Calculated properties

When Mg₂Cd₂Hg₂TeS₅ (space group C2) is calculated with DFT-r2SCAN, the incompressibility is 54 GPa.